DFT results

Calculations on the reaction Ga* + 3 F* + 3 HCOOH(g) → Ga vacancy + Ga(HCOO)3(g) + 3 HF(g) at a top Ga atom (originally bonded to 5 F) on GaF$_3$(01$\bar{1}$2) surface at its five-coordinated site (2.01 nm² cell) with r2SCAN+rVV10 (remark: this method missed its lab check on which materials etch) yield an overall reaction energy per atom removed of 4.03 eV. With rev-vdW-DF2//r2SCAN+rVV10, we obtain for the etch reaction ZnF2(s) + 2 H2(g) → ZnH2(g) + 2 HF(g) of bulk ZnF2 (P42/mnm) (remark: only r2SCAN+rVV10 has a lab check's verdict) an overall reaction energy per atom removed of 3.16 eV. Calculations on the reaction Hf* + 4 Cl* + CH3OH(g) → Hf vacancy + HfCl3(OCH3)(g) + HCl(g) at a top Hf atom (originally bonded to 4 O and 3 Cl) on chlorinated monoclinic HfO2(-111), with 9.2 Cl per nm² (1.31 nm² cell) with RPBE//r2SCAN+rVV10 (remark: r2SCAN+rVV10 missed its lab check on which materials etch; includes the strain of a crowded layer; may include a rearrangement of the surface) yield an overall reaction energy per atom removed of -2.37 eV. With RPBE//r2SCAN+rVV10, we obtain for the reaction Cu* + 2 Cl* + HBr(g) → Cu vacancy + CuClBr(g) + HCl(g) at a top Cu atom (originally bonded to 4 Cl) on (001) CuCl$_2$ (1.67 nm² cell) (remark: r2SCAN+rVV10 missed its lab check on which materials etch; a lower magnetic state may exist; its electronic state is in doubt) an overall reaction energy per atom removed of 1.03 eV. Calculations on the reaction Al* + 3 F* + 3 H(Me2amd)(g) → Al vacancy + Al(Me2amd)3(g) + 3 HF(g) (Me2amd = N,N'-dimethylacetamidinate) at a top Al atom (originally bonded to 2 O and 2 F) on F-covered amorphous Al$_2$O$_3$ (7.2 F atoms/nm²) (1.11 nm² cell) with ωB97M-V//r2SCAN+rVV10 (remark: r2SCAN+rVV10 missed its lab check on which materials etch; one patch of a glass that a learned potential made; the surface is metastable, as it has a lower form) yield an overall reaction energy per atom removed of 4.10 eV. Calculations on the reaction Zr* + 4 F* + 4 SiH4(g) → Zr vacancy + ZrH4(g) + 4 SiH3F(g) at a top Zr atom (originally bonded to already come out onto the surface, 6.4 Å from its site, and has 6 F) on fluorinated ($\bar{1}$11) facet of m-ZrO$_2$ carrying 18.0 F per square nanometre (in a rebuilt form of the surface, 1.33 nm² cell) with rev-vdW-DF2//r2SCAN+rVV10 (remark: r2SCAN+rVV10 missed its lab check on which materials etch; the surface has many rebuilt forms, and lower ones may exist; the surface is metastable, as it has a lower form) yield an overall reaction energy per atom removed of 7.17 eV. With r2SCAN+rVV10, we obtain for the reaction In* + 3 F* + 3 HNMe2(g) → In vacancy + In(NMe2)3(g) + 3 HF(g) at a top In atom (originally bonded to 6 F) on (01$\bar{1}$2) InF$_3$ (1.17 nm² cell) (remark: this method missed its lab check on which materials etch) an overall reaction energy per atom removed of 6.88 eV. Calculations on the reaction Sn* + 4 F* + 4 Hhfac(g) → Sn vacancy + Sn(hfac)4(g) + 4 HF(g) at a top Sn atom (originally bonded to 5 O and 1 F) on fluorinated (110) face of rutile-phase SnO$_2$ carrying 9.3 fluorine atoms per square nanometer (1.29 nm² cell) with ωB97M-V//r2SCAN+rVV10 (remark: r2SCAN+rVV10 missed its lab check on which materials etch; sensitive to the slab's thickness; the last uptake includes an O atom's return to its site) yield an overall reaction energy per atom removed of 5.52 eV. Calculations on the etch reaction ZrF4(s) + Hhfac(g) → ZrF3(hfac)(g) + HF(g) of periodic bulk crystal of ZrF$_4$ (C2/c) with RPBE//r2SCAN+rVV10 (remark: only r2SCAN+rVV10 has a lab check's verdict) yield an overall reaction energy per atom removed of 0.61 eV. Calculations on the reaction Hf* + 4 F* + HBr(g) → Hf vacancy + HfF3Br(g) + HF(g) at a top Hf atom (originally bonded to 6 F) on HfF$_4$ in the amorphous phase (1.39 nm² cell) with ωB97M-V//r2SCAN+rVV10 (remark: r2SCAN+rVV10 missed its lab check on which materials etch; one site of one small amorphous model) yield an overall reaction energy per atom removed of 3.23 eV. With HSE06-D3(BJ)//r2SCAN+rVV10, we obtain for the reaction In* + 3 F* + 2 CO(g) → In vacancy + InF3(CO)2(g) at a top In atom (originally bonded to 3 O and 3 F) on In$_2$O$_3$(111) (bixbyite, Ia-3, fluorinated surface, 3.4 F/nm²) (1.78 nm² cell) (remark: not checked against measurements) an overall reaction energy per atom removed of 5.26 eV. With rev-vdW-DF2//r2SCAN+rVV10, we obtain for the reaction Y* + 3 F* + CH3OH(g) → Y vacancy + YF2(OCH3)(g) + HF(g) at a top Y atom (originally bonded to 8 F) on YF3(010) (1.66 nm² cell) (remark: r2SCAN+rVV10 missed its lab check on which materials etch) an overall reaction energy per atom removed of 6.14 eV.